First-principles data

crystal; symmetry; system; theory; remark; result
*Ti(NH₂)Br → *Ti(NH₂) + *Br on the N/Ti-terminated TiN(100) facet; -; -; rev-vdW-DF2; "this method missed its lab check; the top lies below the separated reactants or products"; transition-state energy relative to the adsorbed reactant 1.43 eV
reaction Al(CH₃)₂Cl₂* + RhCl₂* → Al(CH₃)Cl₂* + Rh(CH₃)Cl₂* on the Al/Rh-terminated RhAl(110) surface; -; -; rev-vdW-DF2; this method puts whole depositions too far uphill; ΔEr (each adsorbed species calculated separately) -0.23 eV
clean, distorted cubic TaN(100) surface; -; "surface Ta atom (bonded to H and 5 N; 0.5 Å below the adsorbate-free surface's top heavy atom) beside reacted AsH3 (split into AsH2 (on Ta) and H (on Ta)), adsorbed at a surface density of 0.65 × 10¹⁴ per cm²"; RPBE ΔSCF on r²SCAN+rVV10 geometries; "its lab check passed, but had no case like this; the thin slab distorts; the surface is metastable, as it has a lower form; the slab is probably too thin, so it may be 0.4 eV off; other products may be lower"; ΔBE(Ta 4f7/2) vs. the substrate peak -0.25 eV
lone V adatom on a suspended 1H-MoS₂ sheet, one layer thick, with a 21.8° tilt boundary of pentagons and heptagons with S-S bonds; -; adsorbed state, 120-atom supercell of the sheet; r²SCAN+rVV10; the cell has a second, opposite boundary; "HOMO level, with the atom-side vacuum level as zero -5.42 eV; absolute LUMO level on the vacuum scale, atom side -5.36 eV"
gaseous hexafluorobutadiene (C4F6); -; "C atom (bonded to 2 F and C; one of 2 alike), molecule in vacuo"; r²SCAN on r²SCAN+rVV10 geometries; -; "atoms-in-molecules (AIM) charge on C in the ground state 1.19 e; Bader charge on C in the core-hole state, including the charge of the hole 0.27 e"
aqueous species Sn(C₃H₄N₂)(H₂O)₃²⁺; -; "distorted seesaw, singlet, ligand bound by 1 ring N, protonated at ring N; ligand, in any protonation state: pyrazole"; ωB97M-V/SMD//B3LYP-D4 with no outer waters; -; "WBI(Sn–N_ring) 0.48; smallest Wiberg bond order among the Sn–OH2 bonds 0.26; highest Wiberg bond index (WBI) between Sn and a coordinated water molecule 0.34"
polar orthorhombic (Pca21) Hf0.5Zr0.5O2 with Sc on 6.25% of the cation sites and compensating vacancies on 1.56% of the O sites; -; (001) film at -1% biaxial strain, one quasi-random Hf15Zr15Sc2O63 cell, single domain, axis 1 the long one and 3 along the polarization as counted from fluorite; PBEsol; not checked against measurements; "C44 81 GPa; C55 86 GPa; C66 124 GPa"
otherwise clean GaAs(001)-β2(2×4); -; "reaction AsH2* + H* → AsH* + H2(g) (elimination from an adsorbed fragment; the group's H leaves with the other site's H) at a threefold atom at the trench's edge and the dimer atom that it bears (Ga-AsH2 and As-H), 2.55 nm² cell"; HSE06-D3(BJ)//r²SCAN+rVV10; not checked against measurements; ΔEr at the best site identified, products at infinite separation 0.82 eV
gaseous In(OiPr)⁺; -; doublet, cation of: isopropoxoindium; ωB97X-D3(BJ); -; zero point energy (ZPE) 2.597 eV
gas-phase dissociation SiF(OEt) → SiF + OEt; -; -; ωB97M-V//ωB97X-D3(BJ); "not checked against measurements; a structure keeps a stray imaginary mode"; bond cleavage energy at 0 K 4.97 eV
β-Si₃N₄(0001) functionalized with NH₂ at 6.0/nm² and NH at 6.0/nm²; -; band of the scissor of NH2 bonded to Hf and Si (one mode per cell) at the reacting site after the step N-H* + Hf(NEtMe)4 → N-Hf(NEtMe)3* + HNEtMe, cell area 1.5 nm²; r²SCAN+rVV10; "such values missed their lab check in r2SCAN+rVV10; the product may have lower forms"; "harmonic normal-mode frequency 1573 cm⁻¹; harmonic wavenumber after deuteration (H → D) 1167 cm⁻¹"
gaseous W(CO)2(PH3); -; name: dicarbonyl(phosphine)tungsten; binary-encounter-Bethe (BEB) theory on Hartree-Fock orbitals with an ωB97M-V threshold; "not checked against measurements; Hartree-Fock's electronic state may differ from DFT's"; "maximum total electron-impact ionization cross section 17.5 Å²; electron energy at the peak of the ionisation cross section 70 eV"
NiSi; Pnma; free-standing (010) slab, 0.67 nm thick,, thickness: 4 atomic layers, adsorbate: O (ordered, top side only), coverage: 3.5 atoms/nm²; RPBE on rescaled r²SCAN geometries; not checked against measurements; adsorption energy per O atom relative to ½ O₂ (negative = bound, no ZPE) -3.26 eV
clean NiAl(110); -; "surface Al atom (bonded to 6 Ni and 4 Al, and to N of the adsorbate; 0.1 Å above the adsorbate-free surface's top heavy atom) beside intact adsorbed NH2, adsorbed at a surface density of 1.08 × 10¹⁴ per cm²"; r²SCAN ΔSCF on r²SCAN+rVV10 geometries; "its lab check passed, but had no case like this; its calibration, in a metal, may not carry over"; Fermi-referenced Al 2p3/2 XPS binding energy calibrated to a single measured peak 72.67 eV
three-reactant thermal ALD of molybdenum on the Mo(110) facet, with a Mo(CH₂CHCH₂)₄ dose, then a HI dose, then a H₂ dose; -; doses: 10 Pa for 2 s then 100 Pa for 10 s then 100 Pa for 10 s, with 5 s purges; a mean-field microkinetic model on r²SCAN+rVV10//rev-vdW-DF2 (worse than guessing on published processes); "this model missed its lab check; the precursor already loosens a ligand as it lands; the model has no sink for the precursor's carbon, so any that stays limits growth; no growth of Mo, with solid MoC favoured; that may be false, as this functional puts deposition too far uphill; not yet steady"; net growth per cycle (GPC) of Mo at 100 °C 0.011 atoms/nm²
freestanding 6-cation-layer (100) slab cleaved from bulk C2/m β-Ga₂O₃; -; indexed on a 12.2 × 3.0 × 5.8 Å cell, 2×1 cell, with 1 × (O replaced by 2 F) on each face per 35 Å² cell; PBEsol on r²SCAN+rVV10 geometries; not checked against measurements; "surface energy per unit area (mean of both faces, relative to the crystal and free HF and H2O at 0 K) 0.43 J m⁻²; energy relative to the bulk β (C2/m) phase and free HF and H2O at 0 K 79.1 meV per cation; total-energy change per oxygen atom of the bare film replaced by 2 F, with uptake of HF and release of H₂O (exothermic if negative) -0.352 eV; size of the vacuum-level shift from one face to the other 0.00 eV"
OH-terminated amorphous SiO₂ (4.1 OH nm⁻²); -; "reaction Mo(CO)6 → Mo(CO)5* + CO at a full inhibitor layer of 1,2,4-triazole (bound by triazole + OH* → C2H2N3* + H2O; 3.4 per nm²), 1.45 nm² supercell"; HSE06-D3(BJ)//r²SCAN+rVV10; "not checked against measurements; one patch of a glass that a learned potential made; the slab has a lower form"; "TS energy relative to separated reactants 1.16 eV; activation barrier from the adsorbed state 1.78 eV; TS energy on the inhibited surface relative to that on the uninhibited surface, each at its best site 0.90 eV; energy of the adsorbed products relative to the separated reactants 0.91 eV; net reaction energy with reactants and products at infinite separation 1.08 eV"
gas-phase reaction In(OAc)3 → In(OAc)2 + OAc; -; -; PBE0-D3(BJ); -; "shortest In-O distance to the leaving ligand in the reactant 2.193 Å; longest In-O contact to the leaving ligand before dissociation, in the reactant 2.196 Å; total Mayer-Wiberg bond order to the leaving ligand 0.73; q_Bader(leaving ligand) in the reactant -0.66 e; vertical bond dissociation energy, electronic energy only 410 kJ mol⁻¹"
gas-phase dissociation SnEt2⁻ → SnEt + C2H5⁻; -; -; ωB97M-V//ωB97X-D3(BJ); not checked against measurements; D(0 K) 3.19 eV
CdI2-type HfS₂; -; Hf-site Zn (Zn_{Hf}); r²SCAN+rVV10 with HSE06 band edges; a further charge may be stable; "upper limit of the stable charge-state range 0.00 e; lower limit of the stable charge states -2 e"
reaction of HCl with MoO₂(OH)–OMoO₂OH (model compound for MoO₃) that cleaves the Mo–O linkage in aqueous solution; -; microsolvated by 3 additional H2O, c(preassociated etchant) = 1 mol/L, entering ligand first adds to the metal center; ωB97M-V/C-PCM//B3LYP-D4; "this method missed its lab check; includes the metal's uptake of water; the metal may hold too few waters; forms with a further bridge, which can be much lower, were left out"; ΔG of the product complex vs. separated reactants (25 °C) -0.2 kJ mol⁻¹
Sn₂RhCa; Cmcm; at the r2SCAN equilibrium geometry, lattice constants ordered a < c < b; r2SCAN; -; vF (Fermi-surface average) 6.83 ×10⁵ m/s
vapor-phase ligand metathesis of TaI₅ with BH₃ giving TaHI₄ and BH₂I; -; -; PW6B95-D3(BJ)//ωB97X-D3(BJ); not checked against measurements; enthalpy change from reactants to products at 298 K 30.1 kJ mol⁻¹
neutral Si atom interacting with a neutral Cd atom in vacuum; -; lowest electronic state found, classical scattering, repulsive part of the potential, Si projectile on a stationary Cd target, lab-frame energy; scalar-relativistic r²SCAN; not checked against measurements; "nuclear stopping cross section at 125 eV 150 eV Å²; nuclear stopping cross section at 375 eV 279 eV Å²; nuclear stopping cross section at 1250 eV 474 eV Å²; nuclear stopping cross section at 3750 eV 680 eV Å²"